DFT results

With r²SCAN, we obtain for B on Be's site in wurtzite BeO (P63mc) (charge -1, B relaxed off the site) a d(B–O) for the 2 closest O neighboring B or its starting site of 1.53 angstrom, a k_stretch(B–O) for the 2 nearest O neighbouring B or its starting site of 9.9 eV/Å², a 3rd shortest B–O distance, counting neighbors of B and of its unrelaxed position of 1.57 angstrom, a B–O stretching force constant for the 3rd nearest O among the neighbors of B and of its initial site of 5.9 eV/Å², a d(B–Be) for the 2 closest Be neighboring B or its starting site of 1.85 angstrom and a k_stretch(B–Be) for the 2 nearest Be neighbouring B or its starting site of 9.6 eV/Å².
Calculations on a B-on-Ga substitution (B_Ga) in GaInZnO₄ (R3m) (ordered model, charge +2, B relaxed off the site) with r²SCAN yield a d(B–O) for the 5th closest O atom among the neighbours of B and of its initial site of 2.37 angstrom and a radial force constant for the 5th shortest B–O contact (counting O atoms neighbouring B or its unrelaxed site) of 2.1 eV/Å².
Calculations on a B-on-Mg substitution (B_Mg) in rock-salt MgO (charge -1, B relaxed off the site) with PBEsol yield a minimum boron–oxygen separation within the combined coordination environment of B and its starting site of 1.40 angstrom, a B–O bond-stretching force constant (closest O atom among the neighbours of B and of its original site) of 19.3 eV/Å², a d(B–O) for the 2nd–5th closest O neighboring B or its starting site of 2.35 angstrom, a stretching constant k(B–O) for the 2nd–5th nearest O among atoms neighboring B or its starting site of 0.7 eV/Å², a d(B–O) for the 6th closest O atom among the neighbours of B and of its initial site of 2.87 angstrom and a radial force constant for the 6th shortest B–O contact (counting O atoms neighbouring B or its unrelaxed site) of 1.2 eV/Å².